Simulation summary

Mg3WN4 (space group Pmn21) (temperature: 300, mass of: Mg, mass: 65.4) was studied in Boltzmann equation in r²SCAN, with Mg's mass set to 65.4, where its share of κ_lat due to interband phonon tunnelling at 300 K (r2SCAN, Boltzmann equation, mass substitution on one element) equals 0.59 %, its 4-phonon to total scattering rate ratio τ_4ph⁻¹/τ_tot⁻¹ for heat-carrying modes with one element's mass rescaled (phonon BTE, r2SCAN, 300 K) equals 3.8 %, its Λ50 at 300 K (phonon BTE, r2SCAN, mass of one element changed) equals 162.9 nm, its κph,a (300 K, r2SCAN BTE, modified mass for one atomic species) equals 38.52 W/(m·K), its r2SCAN lattice thermal conductivity κ_lat in the b direction at 300 K from the Boltzmann transport equation with one element's mass altered equals 31.19 W/(m·K) and its κL along c at 300 K (r2SCAN BTE, mass of one atomic species changed) equals 41.61 W/(m·K).

Within r²SCAN, averaged at 300 K, over all directions, InAlO3 (space group P6_3/mmc, no. 194) is found to have a mean hole effective mass mh* of 2.01 m_e.

Within r²SCAN, Zr9W4Fe (space group P6_3/mmc, no. 194) is found to have a volume per atom of 20.3 Å^3/atom.

Within r²SCAN, In2Te2S (space group Imm2, no. 44) is found to have a ρ_calc of 5.04 g/cm³, an energy above the convex hull of competing phases of 38 meV/atom and an atomisation energy per atom of 2.98 eV/atom.

NaCl-type KH was studied in r²SCAN, where its G equals 11 GPa and its Young modulus equals 27 GPa.

Within HSE06+D3, AlTe (space group R3m, no. 160) is found to have a calculated minimum direct energy gap of 2.49 eV, a ρ_calc of 4.38 g/cm³ and an energy above the convex hull of competing phases of 16 meV/atom.

Within r²SCAN, MgIrBr6 (space group C2, no. 5) is found to have a ρ_calc of 5.04 g/cm³, an energy above the convex hull of competing phases of 22 meV/atom and an atomisation energy per atom of 2.93 eV/atom.

Within r²SCAN, CsTaSBr4 (space group C2, no. 5) is found to have a calculated EP at the smallest direct gap of 0.00 eV.

ScPtP (space group Pnma, no. 62) was studied in r²SCAN, where its formation energy from the elements equals -1.35 eV/atom.

Within r²SCAN, MgFeAl5 (space group P4/mmm) is found to have a volume per atom of 16.2 Å^3/atom.

Within r²SCAN, Hf3AlC4 (space group Pm-3m, no. 221) is found to have a width of the hyperbolic energy window of 0.00 eV, a chroma C* of 6, a CIELAB lightness of 70, a color coordinate a* of 3, a CIELAB yellow-blue coordinate b* of 5 and a smallest principal value of ħω_p of 4.63 eV.

Within r²SCAN, MgHgTe2(102) (space group I-42d, no. 122) is found to have an E_surf of 0.26 J m⁻².

When Fe2Mo3O12 (P21/c) is measured, the formation enthalpy is -702 kcal/mol (298 K). beta-Fe2Mo3O12 was studied in r²SCAN+U, where its formation energy from the elements equals -1.85 eV/atom.

Within Boltzmann equation in r²SCAN, with Sr's mass set to 40.1, SrCaP2 (space group P-62m, no. 189) (temperature: 300, grain: 20, mass of: Sr, mass: 40.1) is found to have an average lattice thermal conductivity at 300 K (BTE, r2SCAN) with the atomic mass of one element changed of 4.35 W/(m·K), a phonon thermal conductivity κph in the highest-κ direction at 300 K, from the Boltzmann equation with r2SCAN and a modified mass for one element of 4.40 W/(m·K), a minimum over directions of the lattice thermal conductivity κl at 300 K from r2SCAN Boltzmann transport with mass substitution on one element of 4.25 W/(m·K), a κL,max/κL,min at 300 K (r²SCAN, BTE, mass of one element modified) of 1.03, a direction-averaged κL at 300 K without isotope scattering (r2SCAN phonon BTE, modified atomic mass for one element) of 4.38 W/(m·K) and an average phonon linewidth-to-frequency ratio at 300 K from the r2SCAN Boltzmann transport equation with the mass of one element modified of 1.60 %.

Ca2FeO3Br (space group P4/nmm) was studied in a symmetry test for piezoelectricity, where its largest ratio of the squared effective piezoelectric coefficient e31,f to the absolute permittivity equals 0.0 GPa, its piezoelectric d coefficient for hydrostatic loading equals 0.0 pC/N, its maximum shear-mode piezoelectric charge coefficient equals 0.0 pC/N and its largest squared coupling factor of the thickness-shear mode equals 0.0 %.

Within Boltzmann equation in r²SCAN, KSi (space group I4_1/acd, no. 142) is found to have a ratio of coherence conductivity κc to total lattice thermal conductivity κL at 300 K (BTE with the r2SCAN functional) of 34.93 %, a ratio of largest to smallest principal lattice thermal conductivity at 300 K from the phonon Boltzmann equation at the r²SCAN level of 1.16, a lattice thermal conductivity along the least conductive direction at 300 K (BTE, r2SCAN) of 0.59 W/(m·K), a mean fractional phonon linewidth at T = 300 K from r²SCAN Boltzmann transport calculations of 3.40 % and a directionally averaged lattice thermal conductivity κL at 300 K from the r2SCAN phonon BTE of 0.66 W/(m·K).

V4O7 (space group P-1, no. 2) was studied in Boltzmann equation in the hybrid HSE06, where its relative weight of the Wigner coherence term in κ_lat at 300 K (BTE with the HSE06 hybrid functional) equals 5.63 % and its average fractional linewidth Γ/ω at T = 300 K from the HSE06 phonon BTE equals 1.32 %.

ZrNb3N4 (space group Pm-3m) was studied in r²SCAN, from the optical spectrum, where its plasma frequency of the Drude term equals 9.18 eV.

Mg2Sn2SbP3 (space group C2, no. 5) was studied in r²SCAN+rVV10, where its ρ_calc equals 3.87 g/cm³, its energy above the convex hull of competing phases equals 55 meV/atom and its atomisation energy per atom equals 3.33 eV/atom.

Na2AuAs (space group Cmcm, no. 63) (carriers: holes) was studied in HSE06 with spin-orbit coupling where it matters, averaged at 300 K, over all directions, where its ⟨mh*⟩ (HSE06) equals 0.33 m_e.

Ba6ZrO8 (space group Fm-3m, no. 225) was studied in r²SCAN, where its a-axis lattice thermal conductivity at 300 K (r2SCAN, phonon BTE) equals 1.80 W/(m·K), its b-axis κl at T = 300 K obtained by solving the BTE with the r²SCAN functional equals 1.80 W/(m·K), its κph ∥ c (300 K, BTE, r2SCAN) equals 1.80 W/(m·K), its mean free path above which phonons carry half of the heat at 300 K (Boltzmann transport, r²SCAN) equals 9.1 nm, its isotropic average of the lattice thermal conductivity tensor at 300 K without isotopic disorder (phonon Boltzmann equation, r2SCAN meta-GGA) equals 1.81 W/(m·K) and its 4-phonon to total scattering rate ratio for heat-carrying modes (phonon BTE, r2SCAN, 300 K) equals 12.6 %.

kesterite Ag2ZnSiS4 was studied in HSE06+D3, where its formation energy from the elements equals -0.61 eV/atom.

Mn3Ga2O8 (space group C2/m) was studied in r²SCAN+U, where its calculated minimum direct energy gap equals 1.44 eV.

PbBiVO5 (space group C2/m, no. 12) was studied in Meep, on r²SCAN with the gap of HSE06, where its polarization extinction ratio (PER) of the wire grid at 248 nm equals 19.2 dB and its wire-grid transmission for the passed polarisation at 248 nm equals 49 %.

The (21-31) surface of Sr2Rh12As7 (space group P-6) was studied in r²SCAN, where its E_surf equals 1.31 J m⁻².

Within r²SCAN, BaZnO2 (space group P3121) is found to have an a-axis lattice thermal conductivity at 300 K (r2SCAN, phonon BTE) of 2.72 W/(m·K), a b-axis κl at T = 300 K obtained by solving the BTE with the r²SCAN functional of 2.72 W/(m·K), a κph ∥ c (300 K, BTE, r2SCAN) of 3.16 W/(m·K), a mean free path above which phonons carry half of the heat at 300 K (Boltzmann transport, r²SCAN) of 41.3 nm, an isotropic average of the lattice thermal conductivity tensor at 300 K without isotopic disorder (phonon Boltzmann equation, r2SCAN meta-GGA) of 2.88 W/(m·K) and a 4-phonon to total scattering rate ratio for heat-carrying modes (phonon BTE, r2SCAN, 300 K) of 10.3 %.

Within r²SCAN, Er4CdS2(023) (space group Cmcm, no. 63) is found to have a workfunction of 3.12 eV.

Within r²SCAN+rVV10, CaAg2GeSe4 (space group I222) is found to have a calculated Eg of 0.16 eV.

Within r²SCAN+rVV10, the (100) surface of Bi2Se2S (space group Pnma) is found to have an E_surf of 0.28 J m⁻².

Within r²SCAN+rVV10, SrCaZn (space group P4/nmm, no. 129) is found to have a compression modulus of 23 GPa.

Y2Fe2Si2C (space group C2/m, no. 12) (gap: HSE06, wavelength: 248, period: 100, width: 30, height: 150) was studied in PBEsol, with independent particles, where its refractive index n of the film at 248 nm equals 2.26 and its film k at 248 nm equals 2.09.

ZrTa2N (space group P4/nmm) was studied in phonons alone in r²SCAN, at 300 K, where its electron MFP at 300 K from r²SCAN equals 3.7 nm.